{"compound": "WMnMoAl", "space_group": "F-43m", "system": "on the lattice of WMnFeAl", "method": "HSE06 hybrid DFT", "frequency of the lowest Γ-point optical mode (negative values denote imaginary frequencies) [cm-1]": 245.6}
{"compound": "orthorhombic SrCl2 (strontium dichloride)", "space_group": "#62", "method": "GGA-PBEsol", "E_f [eV per atom]": -2.56, "measured": "SrCl2 (Fm-3m): formation enthalpy -833.85 kJ/mol, or -2.8808 eV/atom (298.15 K)"}
{"compound": "tetragonal Ni8Al3C", "space_group": "#89", "method": "GGA-PBEsol", "single-crystal elastic constant C33 [GPa]": 168.5, "single-crystal elastic constant C44 [GPa]": 23.91, "νH": 0.398, "aggregate compressional wave velocity VP [km/s]": 5.400, "polycrystalline transverse sound velocity [km/s]": 2.221, "θD^el [K]": 335.7}
{"compound": "trigonal Th2N2Se", "space_group": "#164", "system": "uniaxial strain ε = +2% along [1-100]", "method": "r2SCAN meta-GGA", "low-frequency dielectric constant": 21.8}
{"compound": "trigonal Sn3Ge2Si", "space_group": "#156", "method": "GGA-PBEsol", "atomic volume [A^3/atom]": 28.0}
{"compound": "monoclinic InAlCl6", "space_group": "#5", "system": "-0.5% equibiaxial strain in (001)", "method": "HSE06+D3", "lattice parameter along the a axis [angstrom]": 6.194, "unit-cell parameter b [angstrom]": 10.72, "c [angstrom]": 6.396, "density [g/cm^3]": 2.924, "average nearest-neighbour interatomic distance [angstrom]": 2.351, "smallest first-neighbour distance of chlorine [angstrom]": 2.324}
{"compound": "orthorhombic MgVO3", "space_group": "#63", "method": "AM05", "remark": "doubtful: it includes the strain energy of another functional's geometry", "E_f [eV per atom]": -2.55}
{"compound": "eta-AuSn4", "space_group": "Ccce", "method": "OFR2", "DOS within ~0.2 eV of EF [states/eV per atom]": 0.422}
{"compound": "tetragonal AlGa2PAs2", "space_group": "#119", "method": "GFN1-xTB (tight binding)", "atomic volume [A^3/atom]": 22.7}
{"compound": "VFe2Si", "space_group": "Fm-3m", "system": "at 7.5 GPa", "method": "r2SCAN meta-GGA", "DOS within ~0.2 eV of EF [states/eV per atom]": 0.788, "mean carrier speed at the Fermi energy [10⁵ m/s]": 1.686, "spin polarization near the Fermi level [%]": 88.48, "largest single-site spin moment (m_max) [μB]": 0.643}
{"compound": "tetragonal PtAg8", "space_group": "#139", "method": "GGA-PBEsol", "remark": "without LO-TO splitting", "highest phonon wavenumber at q = 0 (without LO–TO splitting) [cm-1]": 166}
{"compound": "tetragonal Al2B3N5", "space_group": "#119", "system": "-1% equibiaxial strain in (100)", "method": "HSE06 hybrid DFT", "atomic volume [A^3/atom]": 7.4}